First-principles data

[r²SCAN+rVV10] In₂Ge₂S₃ (space group P3̄m1): volume = 24.4 Å³ per atom